First-principles data

SmSF (P4/nmm) / r²SCAN / mean energy of the longitudinal polar phonons: 43 meV
W2MoSe4S2 (P3m1) / r2SCAN+rVV10 and r2SCAN / mean energy of the longitudinal polar phonons: 35 meV
SrCaMgP2 (Cmc21) / r2SCAN+rVV10 and r2SCAN / mean energy of the longitudinal polar phonons: 36 meV
ZnIn2S4 (R3m) / r2SCAN+rVV10 and r2SCAN / mean energy of the longitudinal polar phonons: 32 meV
2H-MoSe2 / r2SCAN+rVV10 and r2SCAN / mean energy of the longitudinal polar phonons: 37 meV
La3AgSnSe7 (P63) / r2SCAN+rVV10 and r2SCAN / mean energy of the longitudinal polar phonons: 22 meV
AgZn2InTe4 (I-42m) / r2SCAN+rVV10 and r2SCAN / mean energy of the longitudinal polar phonons: 22 meV
α-ZnCl2 / r2SCAN+rVV10 and r2SCAN / mean energy of the longitudinal polar phonons: 27 meV